At the DD-PBE0 level, the O-site N dopant in a-InGaZnO<sub>4</sub> (270 K/ps quench) (first coordination shell of the O site before defect formation: Ga 1.87 Å, Zn 2.03 Å, Zn 2.05 Å, In 2.26 Å) (remark: a learned potential made the glass; not checked against measurements, and a related check on crystals missed; one site in one model) shows an energy of the oxygen vacancy filling reaction with half a molecule of N<sub>2</sub> (defect charge 0 unfilled and -1 filled, Fermi level at the conduction band minimum, negative if favoured) of -0.86 eV and an energy of the oxygen vacancy filling reaction with half a molecule of N<sub>2</sub> (defect charge +2 unfilled and -1 filled, Fermi level at the conduction band minimum, negative if favoured) of -1.20 eV.

At the HISS level, one F atom replacing one O atom in amorphous In-Ga-Zn oxide (In:Ga:Zn atomic ratio 1:3:2) (O site originally coordinated by two Ga at 1.84 and 1.85 Å and one Zn at 1.99 Å) (remark: a learned potential made the glass; not checked against measurements; one site in one model) shows an energy of the oxygen vacancy filling reaction with half a molecule of F<sub>2</sub> (defect charge 0 unfilled and +1 filled, Fermi level at the conduction band minimum, negative if favoured) of -3.50 eV and an energy of the oxygen vacancy filling reaction with half a molecule of F<sub>2</sub> (defect charge +2 unfilled and +1 filled, Fermi level at the conduction band minimum, negative if favoured) of -5.35 eV.

According to HISS, one N atom replacing one O atom in amorphous In-Ga-Zn oxide (In:Ga:Zn atomic ratio 1:4:1) (O site, d(Ga–O) = 1.81, 1.93, 1.94 Å in the defect-free cell) (remark: a learned potential made the glass; not checked against measurements, and a related check on crystals missed; one site in one model; includes a lasting rearrangement of the glass) has an energy of the oxygen vacancy filling reaction with half a molecule of N<sub>2</sub> (defect charge 0 unfilled and -1 filled, Fermi level at the conduction band minimum, negative if favoured) of -1.96 eV and an energy of the oxygen vacancy filling reaction with half a molecule of N<sub>2</sub> (defect charge +2 unfilled and -1 filled, Fermi level at the conduction band minimum, negative if favoured) of -3.62 eV.

At the HSE06 (relaxed in HSE06) level, F on O's site in amorphous Ga-Zn oxide (Ga:Zn = 2:1) (at an O site originally bonded to Ga at 1.87 Å, Ga at 1.90 Å, Ga at 1.94 Å) (remark: a learned potential made the glass; not checked against measurements; one site in one model) shows an energy of the oxygen vacancy filling reaction with half a molecule of F<sub>2</sub> (defect charge 0 unfilled and +1 filled, Fermi level at the conduction band minimum, negative if favoured) of -3.40 eV and an energy of the oxygen vacancy filling reaction with half a molecule of F<sub>2</sub> (defect charge +2 unfilled and +1 filled, Fermi level at the conduction band minimum, negative if favoured) of -4.76 eV.

According to r2SCAN, one Cl atom replacing one O atom in amorphous In-Ga-Zn oxide (In:Ga:Zn atomic ratio 3:1:1) (O site with Ga–O = 1.83 Å and In–O = 2.07, 2.20 Å before defect formation) (remark: a learned potential made the glass; not checked against measurements; one site in one model) has an energy of the oxygen vacancy filling reaction with half a molecule of Cl<sub>2</sub> (defect charge 0 unfilled and +1 filled, Fermi level at the conduction band minimum, negative if favoured) of -1.72 eV and an energy of the oxygen vacancy filling reaction with half a molecule of Cl<sub>2</sub> (defect charge +2 unfilled and +1 filled, Fermi level at the conduction band minimum, negative if favoured) of -1.46 eV.

At the HISS level, the N dopant at the O site of amorphous In-Zn-O with cation ratio In:Zn = 1:1 (O site originally coordinated by two Zn at 1.87 and 1.95 Å and one In at 2.03 Å) (remark: a learned potential made the glass; not checked against measurements, and a related check on crystals missed; one site in one model) shows an energy of the oxygen vacancy filling reaction with half a molecule of N<sub>2</sub> (defect charge 0 unfilled and -1 filled, Fermi level at the conduction band minimum, negative if favoured) of 1.06 eV and an energy of the oxygen vacancy filling reaction with half a molecule of N<sub>2</sub> (defect charge +2 unfilled and -1 filled, Fermi level at the conduction band minimum, negative if favoured) of 0.03 eV.

At the r2SCAN level, one N atom replacing one O atom in amorphous In-Ga-Zn oxide (In:Ga:Zn atomic ratio 4:1:1) (site mean) (remark: a learned potential made the glass; not checked against measurements, and a related check on crystals missed; the sites that gave a value needn't be typical) shows an energy of the oxygen vacancy filling reaction with half a molecule of N<sub>2</sub> (defect charge +2 unfilled and -1 filled, Fermi level at the conduction band minimum, negative if favoured) of 2.11 eV.

According to HISS, the F dopant at the O site of amorphous In-Zn-O with cation ratio In:Zn = 2:1 (O site originally coordinated by four In atoms at 2.13, 2.17, 2.18 and 2.24 Å) (remark: a learned potential made the glass; not checked against measurements; one site in one model) has an energy of the oxygen vacancy filling reaction with half a molecule of F<sub>2</sub> (defect charge +2 unfilled and +1 filled, Fermi level at the conduction band minimum, negative if favoured) of -3.80 eV.

At the r2SCAN level, N on O's site in amorphous Ga-Zn oxide (Ga:Zn = 5:1) (at an O site originally bonded to Ga at 1.80 Å, Ga at 1.83 Å, Zn at 2.03 Å) (remark: a learned potential made the glass; not checked against measurements, and a related check on crystals missed; one site in one model) shows an energy of the oxygen vacancy filling reaction with half a molecule of N<sub>2</sub> (defect charge 0 unfilled and -1 filled, Fermi level at the conduction band minimum, negative if favoured) of 0.47 eV and an energy of the oxygen vacancy filling reaction with half a molecule of N<sub>2</sub> (defect charge +2 unfilled and -1 filled, Fermi level at the conduction band minimum, negative if favoured) of -0.91 eV.

At the HISS level, N on O's site in amorphous In-Ga oxide (In:Ga = 1:2) (at an O site originally bonded to Ga at 1.87 Å, Ga at 1.88 Å, Ga at 2.04 Å) (remark: a learned potential made the glass; not checked against measurements, and a related check on crystals missed; one site in one model) shows an energy of the oxygen vacancy filling reaction with half a molecule of N<sub>2</sub> (defect charge 0 unfilled and -1 filled, Fermi level at the conduction band minimum, negative if favoured) of -1.41 eV and an energy of the oxygen vacancy filling reaction with half a molecule of N<sub>2</sub> (defect charge +2 unfilled and -1 filled, Fermi level at the conduction band minimum, negative if favoured) of -1.72 eV.

At the HSE06 level, the F dopant at the O site of amorphous In-Ga-O with cation ratio In:Ga = 1:1 (O site with Ga–O = 1.83 Å and In–O = 2.11, 2.16 Å before defect formation) (remark: a learned potential made the glass; not checked against measurements; one site in one model) shows an energy of the oxygen vacancy filling reaction with half a molecule of F<sub>2</sub> (defect charge 0 unfilled and +1 filled, Fermi level at the conduction band minimum, negative if favoured) of -4.44 eV and an energy of the oxygen vacancy filling reaction with half a molecule of F<sub>2</sub> (defect charge +2 unfilled and +1 filled, Fermi level at the conduction band minimum, negative if favoured) of -5.24 eV.

At the HISS level, one N atom replacing one O atom in amorphous In-Ga-Zn oxide (In:Ga:Zn atomic ratio 5:1:6) (site mean) (remark: a learned potential made the glass; not checked against measurements, and a related check on crystals missed) shows an energy of the oxygen vacancy filling reaction with half a molecule of N<sub>2</sub> (defect charge 0 unfilled and -1 filled, Fermi level at the conduction band minimum, negative if favoured) of 0.67 eV and an energy of the oxygen vacancy filling reaction with half a molecule of N<sub>2</sub> (defect charge +2 unfilled and -1 filled, Fermi level at the conduction band minimum, negative if favoured) of 0.19 eV.

According to HSE06 (relaxed in HSE06), the N dopant at the O site of amorphous Ga-Zn-O with cation ratio Ga:Zn = 1:2 (fourfold O site in the pristine host, with Ga at 1.87 Å and Zn at 1.99, 2.20 and 2.21 Å) (remark: a learned potential made the glass; not checked against measurements, and a related check on crystals missed; one site in one model) has an energy of the oxygen vacancy filling reaction with half a molecule of N<sub>2</sub> (defect charge 0 unfilled and -1 filled, Fermi level at the conduction band minimum, negative if favoured) of -0.27 eV and an energy of the oxygen vacancy filling reaction with half a molecule of N<sub>2</sub> (defect charge +2 unfilled and -1 filled, Fermi level at the conduction band minimum, negative if favoured) of -1.60 eV.

According to HSE06, F on O's site in amorphous In-Ga-Zn oxide (In:Ga:Zn = 2:3:1) (mean over 3 sites with 2 In + 2 Ga around the replaced O) (remark: a learned potential made the glass; not checked against measurements) has an energy of the oxygen vacancy filling reaction with half a molecule of F<sub>2</sub> (defect charge 0 unfilled and +1 filled, Fermi level at the conduction band minimum, negative if favoured) of -4.46 eV and an energy of the oxygen vacancy filling reaction with half a molecule of F<sub>2</sub> (defect charge +2 unfilled and +1 filled, Fermi level at the conduction band minimum, negative if favoured) of -4.69 eV.

At the r2SCAN level, the N dopant at the O site of amorphous In-Ga-O with cation ratio In:Ga = 3:1 (O site originally coordinated by four In atoms at 2.13, 2.21, 2.31 and 2.64 Å) (remark: a learned potential made the glass; not checked against measurements, and a related check on crystals missed; one site in one model) shows an energy of the oxygen vacancy filling reaction with half a molecule of N<sub>2</sub> (defect charge 0 unfilled and -1 filled, Fermi level at the conduction band minimum, negative if favoured) of 0.92 eV and an energy of the oxygen vacancy filling reaction with half a molecule of N<sub>2</sub> (defect charge +2 unfilled and -1 filled, Fermi level at the conduction band minimum, negative if favoured) of 2.42 eV.

At the HSE06 (relaxed in HSE06) level, one Cl atom replacing one O atom in amorphous In-Ga-Zn oxide (In:Ga:Zn atomic ratio 2:1:2) (where the host O had bonds of 1.80 Å to Ga, 1.96 Å to Zn and 2.10 Å to In) (remark: a learned potential made the glass; not checked against measurements; one site in one model) shows an energy of the oxygen vacancy filling reaction with half a molecule of Cl<sub>2</sub> (defect charge 0 unfilled and +1 filled, Fermi level at the conduction band minimum, negative if favoured) of -1.26 eV and an energy of the oxygen vacancy filling reaction with half a molecule of Cl<sub>2</sub> (defect charge +2 unfilled and +1 filled, Fermi level at the conduction band minimum, negative if favoured) of -1.81 eV.

According to DD-PBE0, one F atom replacing one O atom in amorphous In-Ga-Zn oxide (In:Ga:Zn atomic ratio 5:1:3) (O site with Zn–O = 1.99 Å and In–O = 2.05, 2.09 Å before defect formation) (remark: a learned potential made the glass; not checked against measurements; one site in one model) has an energy of the oxygen vacancy filling reaction with half a molecule of F<sub>2</sub> (defect charge 0 unfilled and +1 filled, Fermi level at the conduction band minimum, negative if favoured) of -4.12 eV and an energy of the oxygen vacancy filling reaction with half a molecule of F<sub>2</sub> (defect charge +2 unfilled and +1 filled, Fermi level at the conduction band minimum, negative if favoured) of -4.80 eV.

At the HISS level, the N dopant at the O site of amorphous In-Ga-O with cation ratio In:Ga = 1:5 (O site, d(Ga–O) = 1.87, 1.91, 1.92 Å in the defect-free cell) (remark: a learned potential made the glass; not checked against measurements, and a related check on crystals missed; one site in one model) shows an energy of the oxygen vacancy filling reaction with half a molecule of N<sub>2</sub> (defect charge 0 unfilled and -1 filled, Fermi level at the conduction band minimum, negative if favoured) of -0.89 eV and an energy of the oxygen vacancy filling reaction with half a molecule of N<sub>2</sub> (defect charge +2 unfilled and -1 filled, Fermi level at the conduction band minimum, negative if favoured) of -1.23 eV.